{"compound": "Sr2SbO2(PO4)", "space_group": "Cmc21, #36", "method": "DFT (r2SCAN)", "formation energy per atom [eV/atom]": -2.71}